the gas-phase dissociation InMe(O2CH)⁺ → In(O2CH)⁺ + CH3 was studied in ωB97M-V//ωB97X-D3(BJ) (remark: not checked against measurements), where its E<sub>diss</sub> at 0 K equals 3.10 eV.
Within r2SCAN, aluminum replacing zinc (Al<sub>Zn</sub>) in ZnO (defect charge of +1) is found to have an on-site spring constant k<sub>min</sub> of aluminum in the most compliant direction of 23.9 eV/Å², a middle eigenvalue of the on-site force-constant matrix of Al of 25.2 eV/Å² and an on-site force constant of Al along the stiffest direction of 25.2 eV/Å².
a Ga dangling bond (backed by three N) near the interface of SiO2 on the polar faces of GaN (0.7 Å into the GaN from interface 1, the Ga face, (0001), of GaN against SiO2, total charge 0, reaction: Ga-H + H2O → Ga-OH + H2) was studied in r2SCAN (remark: one path at one site in one model; an end point may not be fully relaxed; the path dips below its end; not checked against measurements), where its reaction energy, ΔE equals 2.18 eV.
A Si atom (bonded to 3 Cl and Si, and to O of the surface) of intact adsorbed Si2Cl6 on bare non-crystalline InGaZnO<sub>4</sub> (adsorbate coverage of 0.86 per nm²) was studied in HSE06 ΔSCF on r2SCAN+rVV10 geometries (remark: its lab check passed, but had no case like this; one small patch, and a learned potential made the glass; at best metastable, as a reacted form is lower), where its Si 2p3/2 core-electron binding energy (CEBE) from the adsorbate-free substrate's vacuum level on a scale anchored to one measured line equals 108.81 eV.
InCl<sub>3</sub> on freestanding 1L-MoS<sub>2</sub> (non-dissociative adsorption, θ = 0.72 nm⁻²) was studied in RPBE-D3//r2SCAN+rVV10 (remark: not checked against measurements; counts from the monomer, though the vapour can be largely dimers), where its adsorption energy (negative if bound) equals -0.81 eV.
Within r2SCAN molecular dynamics, one impact of a neutral 5 eV Ar atom on graphite cut parallel to the (0001) plane (θ<sub>i</sub> = 45° from the normal, impact parameters b<sub>1</sub> = 1.26 Å and b<sub>2</sub> = 0.43 Å (both top-layer C), T<sub>s</sub> = 0 K, depth = 0 at the topmost host atom, negative above) (remark: the total energy wasn't well conserved; one trajectory, not a mean) is found to have a kinetic energy (KE) of the substrate atoms at a simulation time of 1.3 fs of 0.00 eV, a kinetic energy (KE) of the substrate atoms at a simulation time of 15.6 fs of 0.01 eV, a kinetic energy (KE) of the substrate atoms at a simulation time of 28.6 fs of 0.05 eV, a kinetic energy (KE) of the substrate atoms at a simulation time of 44.2 fs of 0.50 eV, a kinetic energy (KE) of the substrate atoms at a simulation time of 62.4 fs of 0.94 eV and a kinetic energy (KE) of the substrate atoms at a simulation time of 80.6 fs of 1.00 eV.
The reaction [C2H3O2]* + Ru(tmm)(CO)3 → [C2H3O2]Ru(tmm)(CO)2* + CO (Ru(tmm)(CO)3 = tricarbonyl(trimethylenemethane)ruthenium) at a full inhibitor layer of acetic acid (bound by AcOH → C2H3O2* + ½ H2; 6.8 per nm²) on bare Co(0001) slab (1.47 nm² periodic slab, gas held at 10 Pa) was studied in transition-state theory on r2SCAN+rVV10 (remark: not checked against measurements; from a constrained structure, not a true saddle; with estimated vibrations), where its Arrhenius activation energy referenced to the adsorbed state at 250 °C equals 1.84 eV, its log10(ν / s⁻¹) of the reaction out of the adsorbed state at 250 °C equals 12.5, its log10 of the first-order rate constant for reaction of the adsorbed species, in s⁻¹, at 250 °C equals -5.3, its log10(k<sub>rev</sub>/s⁻¹) at 250 °C equals 6.4 and its log10 of the reaction probability at 250 °C equals -20.7.
the reaction cyclo[CCHCHCHCH]* → cyclo[CCCHCHCH]* + H* on Ni/Si-terminated NiSi(111) was studied in optB88-vdW//rev-vdW-DF2 (remark: the same calculation in rev-vdW-DF2 missed its lab check), where its activation energy from the adsorbed reactant equals 0.92 eV.